Simulation summary

unsupported 8-cation-layer (011) slab cleaved from ferroelectric o-ZrO₂ (Pca21), polar axis c, with 1 × (O²⁻ added on the positive face and O²⁻ taken off on the negative face) per 38 Å² cell
functional: r2SCAN on r2SCAN+rVV10 geometries
remark: not checked against measurements; includes the effect of the field from its faces' net charge; the bare film is only metastable; it may have no barrier to the lower form; only metastable
ΔE per added surface charge pair vs. the bare slab (ΔE < 0 is favorable): 0.044 eV

freestanding (111)-oriented film of R3-phase HfO₂ (5 cation layers thick), indexed on a 5.1 × 5.1 × 5.1 Å cell, with 1 HF taken up on each face per 44 Å² cell, faces named by its polarization as cut
functional: PBEsol on r2SCAN+rVV10 geometries
remark: not checked against measurements; the film left that phase as it relaxed, and what it became depends on the search; rough, as the bare film leaves this phase
average adsorption energy E_ads per HF molecule, referenced to the clean slab (negative if favourable): -2.115 eV